Nb3Ru (Cmcm) | r2SCAN | L*: 86 | redness (a*): 0.00 | CIELAB b* (+ yellow, − blue): 4 | metric chroma C*ab: 4
BiInSeS2 (P21/m) | r2SCAN+rVV10 | average volume per atom: 26 Å3/atom
CaCu2Ga (R-3m) | r2SCAN | reflectance at 450 nm: 48 % | reflectance at 550 nm: 61 % | reflectance at 633 nm: 73 % | reflectance at 650 nm: 75 %
Ba3Rh2Sn4 (C2/m) | r2SCAN | average interband ε₂ between 800 and 2500 nm: 23
RhPt2Cu (P4/mmm) | r2SCAN | magnetization M: 0.5 μB/atom
Cs3Tl2NpSe6 (C2/m) | r2SCAN+rVV10 | average volume per atom: 33 Å3/atom
Cd2P2O7·2H2O (P-1) | r2SCAN | energy offset between the first and second valence bands: 0.01 eV
Mg5Zn6 (Cmmm) | r2SCAN | nearest-neighbour Zn–Zn distance: 2.47 Å | dNN(Mg–Zn): 2.80 Å
Dy2Ni3B6 (Cmmm) | r2SCAN | shear modulus: 148 GPa | E: 356 GPa | Poisson's ratio (μ): 0.20 | density: 8.20 g/cc | bulk modulus B: 199 GPa | elastic anisotropy (universal index): 0.07
Mg3ZrZn4 (P4/mmm) | r2SCAN | dip position in the reflection spectrum: 550 nm | reflectance at the dip: 56 %
Cs2U2O7 (C2/m) | r2SCAN | n(O 2p) per atom summed over filled states: 4.5 | occupied O 2p band center relative to the valence band maximum: -2.43 eV
TiMnAl6 (P4/mmm) | r2SCAN | absorptive part of the interband relative permittivity at 3 eV: 22 | absorptive part of the interband relative permittivity at 5 eV: 15